Relaxed structures from a DFT study of these cases:
- interstitial C in PdAl (P213)
- interstitial C next to a vacancy of Al in PdAl (P213)
- off-center C on Pd's site in PdAl (P213)

They can include metastable forms and reference structures, such as a clean host or a free molecule. Learned potentials proposed many of the starting structures, and made any amorphous part.

A periodic cell (Al108CPd108), relaxed in r2SCAN:
217
Lattice="14.5972 0 0 0 14.5972 0 0 0 14.5972" pbc="T T T"
Pd 0.745 0.705 0.707
Pd 5.599 0.717 0.713
Pd 10.437 0.716 0.723
Al 1.69 3.22 0.742
Al 11.395 3.22 0.738
Pd 0.72 5.604 0.711
Pd 5.584 5.586 0.718
Pd 10.444 5.596 0.717
Al 1.682 8.06 0.75
Pd 5.586 10.446 0.716
Pd 10.444 10.448 0.719
Pd 0.72 10.453 0.714
Al 1.722 12.875 0.711
Al 11.377 12.907 0.742
Al 6.542 3.193 0.755
Al 6.544 8.053 0.755
Al 11.405 8.058 0.751
Al 6.537 12.914 0.751
Al 3.246 0.756 1.683
Al 8.048 0.758 1.683
Al 12.781 0.87 1.657
Pd 4.146 3.152 1.716
Pd 9.006 3.158 1.712
Pd 13.875 3.216 1.701
Al 3.192 5.627 1.671
Al 8.05 5.625 1.677
Al 12.906 5.654 1.675
Pd 4.15 8.013 1.709
Pd 9.01 8.018 1.714
Pd 13.881 8.029 1.707
Al 3.199 10.47 1.673
Al 8.048 10.481 1.677
Al 12.909 10.47 1.667
Pd 4.144 12.878 1.713
Pd 8.994 12.876 1.713
Pd 13.892 12.871 1.688
C 14.428 0.169 2.602
Pd 1.71 4.16 3.149
Pd 11.44 4.154 3.145
Pd 1.72 8.998 3.149
Pd 1.726 13.852 3.138
Pd 6.568 13.872 3.149
Al 5.629 1.678 3.189
Al 10.455 1.691 3.204
Pd 6.575 4.146 3.152
Al 0.75 6.549 3.191
Al 5.62 6.542 3.191
Al 10.478 6.542 3.192
Pd 6.577 9.007 3.153
Pd 11.444 9.005 3.154
Al 0.75 11.351 3.188
Al 5.621 11.398 3.189
Al 10.471 11.386 3.189
Pd 11.381 13.865 3.155
Al 0.776 1.816 3.303
Al 4.115 4.112 4.115
Al 8.968 4.114 4.111
Al 13.826 4.142 4.124
Pd 3.147 6.571 4.146
Pd 8.014 6.578 4.148
Pd 12.878 6.584 4.147
Al 4.11 8.97 4.108
Al 8.971 8.97 4.112
Al 13.841 8.968 4.111
Pd 8.014 11.44 4.147
Pd 12.878 11.439 4.14
Pd 3.142 11.451 4.145
Al 4.127 13.831 4.121
Al 8.943 13.839 4.124
Pd 3.158 1.707 4.152
Pd 8.013 1.714 4.152
Pd 12.836 1.762 4.194
Al 13.727 13.821 4.249
Pd 0.732 0.723 5.649
Pd 5.592 0.721 5.586
Pd 10.443 0.712 5.59
Al 6.543 3.195 5.625
Al 11.396 3.201 5.634
Pd 0.721 5.591 5.591
Pd 5.585 5.589 5.587
Pd 10.447 5.587 5.586
Al 1.678 8.055 5.625
Al 6.541 8.055 5.624
Al 11.405 8.054 5.628
Pd 5.581 10.45 5.583
Pd 10.447 10.444 5.589
Pd 0.717 10.452 5.585
Al 6.539 12.916 5.625
Al 11.378 12.903 5.635
Al 1.694 3.202 5.652
Al 1.69 12.907 5.653
Al 3.193 5.625 6.548
Al 8.053 5.624 6.545
Al 12.919 5.629 6.546
Al 3.191 10.484 6.543
Al 8.051 10.485 6.545
Al 12.915 10.483 6.545
Al 3.211 0.756 6.559
Al 8.056 0.759 6.552
Al 12.906 0.771 6.575
Pd 4.153 3.156 6.583
Pd 9.01 3.153 6.583
Pd 13.885 3.157 6.587
Pd 4.145 8.018 6.578
Pd 9.01 8.019 6.582
Pd 13.878 8.022 6.578
Pd 4.15 12.883 6.586
Pd 9.001 12.882 6.586
Pd 13.881 12.887 6.593
Pd 6.578 4.149 8.021
Pd 1.716 4.153 8.029
Pd 11.444 4.15 8.02
Pd 1.714 9.013 8.019
Pd 6.579 9.011 8.019
Pd 11.443 9.012 8.022
Pd 1.721 13.877 8.037
Pd 6.579 13.878 8.02
Pd 11.439 13.876 8.024
Al 0.758 1.691 8.087
Al 5.628 1.679 8.059
Al 10.484 1.678 8.062
Al 0.756 6.548 8.058
Al 5.622 6.543 8.057
Al 10.485 6.544 8.057
Al 0.762 11.405 8.06
Al 5.625 11.404 8.055
Al 10.482 11.405 8.058
Pd 3.157 1.714 9.016
Pd 8.019 1.715 9.016
Pd 12.883 1.719 9.017
Al 4.112 4.112 8.979
Al 8.973 4.112 8.977
Al 13.839 4.119 8.975
Pd 3.153 6.58 9.013
Pd 8.018 6.579 9.012
Pd 12.882 6.583 9.011
Al 4.11 8.975 8.972
Al 8.973 8.975 8.976
Al 13.839 8.977 8.975
Pd 3.157 11.448 9.012
Pd 8.017 11.445 9.013
Pd 12.885 11.45 9.004
Al 4.116 13.841 8.982
Al 8.972 13.841 8.981
Al 13.839 13.848 8.982
Pd 0.724 10.447 10.446
Pd 5.589 10.449 10.447
Pd 0.726 0.716 10.462
Pd 5.59 0.72 10.453
Pd 10.452 0.719 10.455
Al 1.681 3.192 10.491
Al 6.542 3.191 10.489
Al 11.402 3.192 10.487
Pd 0.719 5.587 10.451
Pd 5.587 5.586 10.451
Pd 10.448 5.588 10.452
Al 1.678 8.053 10.486
Al 6.543 8.054 10.487
Al 11.406 8.056 10.488
Pd 10.452 10.452 10.451
Al 1.683 12.915 10.493
Al 6.544 12.92 10.486
Al 11.405 12.919 10.488
Al 3.199 0.756 11.409
Al 8.056 0.759 11.41
Al 12.919 0.757 11.401
Pd 4.148 3.15 11.449
Pd 9.008 3.154 11.445
Pd 13.876 3.153 11.438
Al 3.193 5.622 11.405
Al 8.054 5.624 11.408
Al 12.918 5.626 11.402
Pd 4.149 8.014 11.441
Pd 9.011 8.018 11.443
Pd 13.877 8.02 11.44
Al 3.196 10.479 11.397
Al 8.058 10.487 11.407
Al 12.922 10.487 11.403
Pd 4.151 12.88 11.444
Pd 9.011 12.883 11.446
Pd 13.881 12.877 11.431
Al 0.766 1.688 12.903
Al 5.627 1.675 12.92
Al 10.485 1.682 12.916
Pd 6.579 4.145 12.885
Pd 1.714 4.153 12.88
Pd 11.442 4.15 12.877
Al 0.756 6.549 12.914
Al 5.623 6.54 12.92
Al 10.485 6.546 12.918
Pd 1.717 9.011 12.879
Pd 6.583 9.009 12.882
Pd 11.447 9.016 12.882
Al 0.76 11.399 12.903
Al 5.633 11.401 12.912
Al 10.487 11.406 12.917
Pd 1.719 13.877 12.886
Pd 6.584 13.874 12.88
Pd 11.445 13.88 12.884
Al 4.113 4.11 13.839
Al 8.972 4.115 13.837
Al 13.841 4.127 13.819
Al 4.118 8.964 13.834
Al 8.975 8.972 13.837
Al 13.842 8.977 13.831
Al 4.127 13.837 13.831
Al 8.97 13.835 13.838
Al 13.842 13.847 13.784
Pd 3.146 1.712 13.888
Pd 8.026 1.713 13.883
Pd 12.89 1.72 13.872
Pd 3.149 6.579 13.873
Pd 8.017 6.58 13.878
Pd 12.883 6.583 13.873
Pd 3.169 11.428 13.861
Pd 8.019 11.44 13.881
Pd 12.886 11.455 13.884

A periodic cell (Al107CPd108), relaxed in r2SCAN:
216
Lattice="14.5972 0 0 0 14.5972 0 0 0 14.5972" pbc="T T T"
Pd 0.719 0.724 0.729
Pd 5.575 0.741 0.732
Pd 10.449 0.722 0.723
Al 6.565 3.17 0.732
Pd 0.713 5.59 0.724
Pd 5.573 5.587 0.737
Pd 10.454 5.582 0.721
Al 1.667 8.08 0.744
Al 6.55 8.075 0.749
Pd 0.714 10.463 0.716
Pd 5.589 10.471 0.712
Pd 10.451 10.451 0.718
Al 1.674 3.192 0.781
Al 11.401 3.187 0.759
Al 11.408 8.056 0.756
Al 1.677 12.929 0.755
Al 6.544 12.935 0.756
Al 11.409 12.922 0.756
Al 8.055 0.748 1.68
Al 3.187 0.779 1.701
Al 12.921 0.754 1.682
Pd 13.869 3.145 1.714
Pd 8.996 3.156 1.726
Al 8.074 5.62 1.689
Al 12.916 5.622 1.681
Al 3.092 5.715 1.664
Pd 9.013 8.017 1.717
Pd 13.878 8.018 1.716
Pd 4.145 8.078 1.689
Al 3.182 10.517 1.677
Al 8.058 10.492 1.672
Al 12.918 10.487 1.675
Pd 4.148 12.903 1.716
Pd 9.015 12.883 1.712
Pd 13.876 12.883 1.713
Pd 4.172 3.218 1.783
C 4.529 4.937 2.923
Pd 6.519 4.15 3.147
Pd 1.715 9.011 3.145
Al 0.776 1.68 3.204
Al 5.599 1.653 3.216
Al 10.491 1.675 3.193
Pd 1.701 4.135 3.179
Pd 11.444 4.142 3.157
Al 0.752 6.538 3.206
Al 10.494 6.54 3.19
Al 5.639 6.646 3.232
Pd 6.576 9.027 3.15
Pd 11.446 9.011 3.153
Al 0.749 11.402 3.191
Al 5.616 11.417 3.19
Al 10.488 11.407 3.191
Pd 1.708 13.866 3.152
Pd 6.581 13.876 3.156
Pd 11.446 13.876 3.155
Pd 8.007 1.724 4.145
Pd 12.893 1.714 4.148
Al 8.968 4.109 4.117
Al 13.856 4.105 4.109
Pd 8.015 6.577 4.142
Al 4.098 8.983 4.117
Al 8.98 8.976 4.112
Al 13.841 8.972 4.109
Pd 3.149 11.446 4.147
Pd 8.016 11.44 4.147
Pd 12.885 11.443 4.148
Al 4.104 13.845 4.118
Al 8.975 13.84 4.11
Al 13.843 13.841 4.111
Pd 3.174 1.693 4.157
Pd 3.175 6.568 4.156
Pd 12.887 6.573 4.151
Pd 0.719 0.717 5.59
Pd 5.585 0.723 5.595
Pd 10.452 0.719 5.583
Al 1.721 3.192 5.614
Al 6.514 3.181 5.627
Al 11.412 3.187 5.625
Pd 0.733 5.573 5.593
Pd 5.582 5.563 5.586
Pd 10.452 5.583 5.585
Al 1.692 8.032 5.609
Al 6.537 8.05 5.631
Al 11.41 8.052 5.625
Pd 0.725 10.439 5.583
Pd 10.451 10.448 5.587
Pd 5.585 10.452 5.586
Al 1.673 12.918 5.628
Al 6.543 12.919 5.626
Al 11.409 12.918 5.624
Al 3.191 0.771 6.545
Al 8.058 0.755 6.543
Al 12.922 0.757 6.545
Al 3.209 5.59 6.531
Al 8.048 5.613 6.54
Al 12.927 5.615 6.546
Al 3.191 10.487 6.543
Al 8.054 10.484 6.545
Al 12.924 10.481 6.542
Pd 9.008 3.15 6.576
Pd 13.888 3.149 6.577
Pd 4.16 3.154 6.609
Pd 4.146 8.01 6.577
Pd 9.008 8.01 6.577
Pd 13.887 8.01 6.576
Pd 4.145 12.883 6.58
Pd 9.013 12.88 6.58
Pd 13.875 12.879 6.582
Pd 1.716 4.139 8.022
Pd 6.58 4.138 8.024
Pd 11.445 4.144 8.018
Al 5.616 6.525 8.041
Pd 1.715 9.006 8.008
Pd 6.576 9.004 8.016
Pd 11.444 9.009 8.017
Pd 1.715 13.879 8.019
Pd 6.579 13.878 8.017
Pd 11.445 13.877 8.018
Al 0.757 1.677 8.058
Al 5.616 1.674 8.063
Al 10.485 1.676 8.055
Al 0.759 6.536 8.057
Al 10.487 6.539 8.055
Al 0.757 11.405 8.053
Al 5.622 11.406 8.055
Al 10.489 11.405 8.056
Pd 3.146 1.704 9.027
Pd 8.017 1.714 9.012
Pd 12.883 1.714 9.012
Al 4.108 4.106 8.975
Al 8.975 4.108 8.975
Al 13.844 4.107 8.973
Pd 3.151 6.576 9.009
Pd 8.011 6.573 9.006
Pd 12.884 6.579 9.013
Al 4.109 8.971 8.969
Al 8.973 8.971 8.974
Al 13.843 8.974 8.971
Pd 3.151 11.445 9.011
Pd 8.017 11.441 9.011
Pd 12.884 11.443 9.012
Al 4.11 13.841 8.975
Al 8.974 13.84 8.974
Al 13.843 13.841 8.975
Pd 10.452 0.718 10.45
Pd 5.584 10.448 10.448
Pd 10.451 10.449 10.449
Pd 0.719 10.452 10.448
Pd 0.718 0.72 10.458
Pd 5.587 0.718 10.453
Al 1.674 3.188 10.493
Al 6.544 3.189 10.493
Al 11.408 3.19 10.487
Pd 0.719 5.584 10.455
Pd 5.585 5.584 10.454
Pd 10.449 5.584 10.452
Al 1.674 8.055 10.483
Al 6.541 8.051 10.485
Al 11.406 8.053 10.488
Al 1.677 12.924 10.488
Al 6.543 12.919 10.486
Al 11.408 12.92 10.488
Al 3.191 0.76 11.421
Al 8.057 0.753 11.403
Al 12.922 0.757 11.409
Pd 4.147 3.151 11.444
Pd 9.012 3.151 11.447
Pd 13.878 3.153 11.449
Al 3.187 5.622 11.402
Al 8.055 5.621 11.408
Al 12.918 5.623 11.408
Pd 4.144 8.018 11.441
Pd 9.009 8.013 11.445
Pd 13.875 8.02 11.443
Al 3.188 10.492 11.403
Al 8.057 10.487 11.407
Al 12.92 10.489 11.407
Pd 4.146 12.889 11.446
Pd 9.012 12.882 11.444
Pd 13.879 12.886 11.445
Al 0.759 1.68 12.931
Al 5.622 1.673 12.914
Al 10.492 1.673 12.918
Pd 1.717 4.147 12.893
Pd 6.576 4.15 12.895
Pd 11.448 4.143 12.885
Al 0.754 6.546 12.915
Al 5.624 6.548 12.921
Al 10.486 6.539 12.923
Pd 1.711 9.015 12.879
Pd 6.58 9.013 12.882
Pd 11.444 9.009 12.884
Al 0.755 11.411 12.917
Al 5.625 11.415 12.914
Al 10.486 11.406 12.92
Pd 1.716 13.883 12.888
Pd 6.58 13.881 12.886
Pd 11.447 13.877 12.884
Al 4.108 4.12 13.82
Al 8.985 4.106 13.84
Al 13.841 4.105 13.845
Al 4.112 8.996 13.819
Al 8.976 8.974 13.84
Al 13.838 8.98 13.84
Al 8.982 13.837 13.838
Al 13.843 13.844 13.842
Al 4.11 13.852 13.843
Pd 3.159 1.736 13.909
Pd 8.024 1.705 13.875
Pd 12.883 1.711 13.882
Pd 3.156 6.588 13.874
Pd 8.011 6.574 13.892
Pd 12.89 6.579 13.882
Pd 8.015 11.449 13.877
Pd 12.882 11.448 13.876
Pd 3.153 11.454 13.875

A periodic cell (Al108CPd107), relaxed in r2SCAN:
216
Lattice="14.5972 0 0 0 14.5972 0 0 0 14.5972" pbc="T T T"
Pd 5.546 0.724 0.723
Pd 10.481 0.722 0.719
Al 1.66 3.261 0.714
Pd 0.705 5.626 0.717
Pd 5.573 5.577 0.722
Pd 10.444 5.591 0.717
Pd 0.729 10.491 0.724
Pd 5.579 10.464 0.724
Pd 10.459 10.466 0.717
Al 1.648 13.059 0.705
Al 6.522 3.181 0.755
Al 11.418 3.192 0.756
Al 1.678 8.082 0.753
Al 6.538 8.06 0.758
Al 11.402 8.069 0.753
Al 6.532 12.933 0.756
Al 11.44 12.94 0.759
Al 3.003 0.734 1.602
Al 13.183 0.767 1.621
C 0.794 0.178 1.654
Al 8.058 0.758 1.667
Pd 4.091 3.103 1.696
Pd 9.011 3.152 1.706
Pd 13.867 3.228 1.706
Al 3.182 5.623 1.68
Al 8.047 5.621 1.674
Al 12.89 5.674 1.678
Pd 4.145 8.017 1.713
Pd 9.007 8.024 1.711
Pd 13.879 8.044 1.718
Al 3.187 10.497 1.686
Al 8.058 10.5 1.675
Al 12.919 10.506 1.673
Pd 4.097 12.91 1.702
Pd 9.03 12.897 1.708
Pd 13.937 12.893 1.746
Pd 1.692 4.102 3.129
Pd 6.56 4.134 3.139
Pd 6.585 13.876 3.144
Pd 11.499 13.911 3.116
Al 0.726 1.637 3.159
Al 5.606 1.661 3.178
Al 10.499 1.678 3.171
Pd 11.432 4.162 3.152
Al 0.748 6.529 3.19
Al 5.62 6.543 3.188
Al 10.474 6.554 3.192
Pd 1.722 8.989 3.157
Pd 6.58 9.018 3.15
Pd 11.447 9.02 3.151
Al 0.762 11.334 3.219
Al 5.62 11.415 3.18
Al 10.499 11.425 3.185
Pd 1.754 13.726 3.293
Pd 3.125 1.672 4.11
Pd 8.017 1.711 4.135
Pd 12.902 1.707 4.108
Al 4.099 4.087 4.095
Al 8.961 4.108 4.105
Al 13.826 4.112 4.115
Pd 3.145 6.554 4.142
Pd 8.011 6.581 4.144
Pd 12.878 6.58 4.147
Al 4.117 8.956 4.115
Al 8.974 8.98 4.107
Al 13.837 8.965 4.123
Pd 8.027 11.453 4.139
Al 4.158 13.805 4.126
Al 8.994 13.848 4.093
Pd 3.173 11.42 4.179
Pd 12.888 11.439 4.152
Al 13.819 13.824 4.178
Pd 0.723 0.707 5.593
Pd 5.583 0.718 5.58
Pd 10.462 0.723 5.569
Al 1.678 3.167 5.617
Al 6.546 3.184 5.615
Al 11.414 3.188 5.607
Pd 0.72 5.566 5.579
Pd 5.58 5.574 5.576
Pd 10.446 5.584 5.578
Al 1.679 8.034 5.631
Al 6.541 8.053 5.623
Al 11.403 8.056 5.623
Pd 0.721 10.423 5.61
Pd 5.587 10.45 5.583
Pd 10.452 10.455 5.58
Al 6.554 12.918 5.623
Al 11.405 12.924 5.614
Al 1.689 12.865 5.706
Al 3.191 0.748 6.537
Al 8.061 0.758 6.534
Al 12.916 0.761 6.533
Al 3.191 5.61 6.543
Al 8.054 5.623 6.539
Al 12.915 5.619 6.542
Al 8.058 10.488 6.538
Al 12.917 10.478 6.547
Pd 4.147 3.144 6.565
Pd 13.876 3.15 6.573
Pd 9.016 3.151 6.573
Pd 4.15 8.002 6.583
Pd 9.013 8.016 6.578
Pd 13.876 8.006 6.585
Al 3.204 10.463 6.561
Pd 4.164 12.872 6.6
Pd 9.019 12.888 6.571
Pd 13.873 12.874 6.596
Al 5.627 1.675 8.048
Al 10.487 1.675 8.05
Pd 1.714 4.14 8.012
Pd 6.581 4.146 8.01
Pd 11.442 4.143 8.013
Pd 1.714 8.999 8.028
Pd 6.579 9.013 8.018
Pd 11.44 9.01 8.018
Pd 1.719 13.88 8.032
Pd 6.588 13.879 8.016
Pd 11.443 13.879 8.016
Al 0.758 1.678 8.052
Al 0.758 6.534 8.054
Al 5.627 6.538 8.054
Al 10.485 6.54 8.056
Al 0.754 11.395 8.071
Al 5.634 11.403 8.063
Al 10.487 11.407 8.054
Pd 3.159 1.715 9.004
Pd 8.021 1.714 9.008
Pd 12.883 1.717 9.002
Al 4.113 4.113 8.962
Al 8.975 4.112 8.971
Al 13.84 4.111 8.967
Pd 3.152 6.576 9.015
Pd 8.015 6.579 9.015
Pd 12.882 6.577 9.013
Al 4.114 8.969 8.982
Al 8.975 8.976 8.976
Al 13.838 8.972 8.978
Pd 3.158 11.438 9.012
Pd 8.023 11.445 9.013
Pd 12.88 11.441 9.013
Al 4.118 13.841 8.979
Al 8.979 13.84 8.974
Al 13.834 13.842 8.976
Pd 0.718 0.721 10.436
Pd 5.589 0.723 10.449
Pd 10.451 0.721 10.454
Al 1.676 3.185 10.476
Al 6.548 3.196 10.478
Al 11.403 3.19 10.483
Pd 0.719 5.581 10.451
Pd 5.583 5.584 10.452
Pd 10.45 5.585 10.454
Al 1.675 8.053 10.495
Al 6.539 8.058 10.492
Al 11.406 8.059 10.488
Pd 0.717 10.451 10.456
Pd 5.583 10.457 10.46
Pd 10.451 10.456 10.457
Al 1.678 12.915 10.472
Al 6.547 12.923 10.489
Al 11.409 12.923 10.49
Al 3.192 0.765 11.401
Al 8.056 0.759 11.408
Al 12.92 0.765 11.395
Pd 4.157 3.162 11.436
Pd 9.006 3.157 11.442
Pd 13.875 3.157 11.431
Al 3.19 5.622 11.41
Al 8.053 5.628 11.409
Al 12.919 5.627 11.408
Pd 9.009 8.023 11.446
Pd 13.875 8.025 11.449
Al 3.187 10.496 11.414
Al 8.055 10.49 11.412
Al 12.92 10.498 11.414
Pd 4.147 12.882 11.44
Pd 9.011 12.888 11.45
Pd 13.881 12.891 11.441
Pd 4.14 8.022 11.454
Al 0.733 1.649 12.925
Al 5.632 1.681 12.915
Al 10.486 1.684 12.921
Pd 1.702 4.141 12.872
Pd 6.577 4.149 12.882
Pd 11.442 4.143 12.877
Al 5.618 6.546 12.924
Al 10.485 6.547 12.921
Al 0.752 6.551 12.916
Pd 1.71 9.026 12.889
Pd 6.573 9.02 12.891
Pd 11.446 9.021 12.885
Al 0.754 11.424 12.919
Al 5.619 11.421 12.93
Al 10.499 11.424 12.927
Pd 1.708 13.888 12.855
Pd 6.575 13.888 12.89
Pd 11.463 13.891 12.885
Al 4.111 4.12 13.829
Al 8.971 4.116 13.839
Al 13.837 4.116 13.832
Al 4.104 8.985 13.848
Al 8.974 8.987 13.841
Al 13.842 8.996 13.845
Al 8.986 13.849 13.844
Al 4.095 13.862 13.826
Al 13.893 13.917 13.825
Pd 3.117 1.74 13.855
Pd 8.021 1.717 13.881
Pd 12.909 1.72 13.878
Pd 3.142 6.58 13.88
Pd 8.013 6.586 13.879
Pd 12.881 6.591 13.876
Pd 3.137 11.466 13.888
Pd 8.02 11.457 13.88
Pd 12.904 11.484 13.883
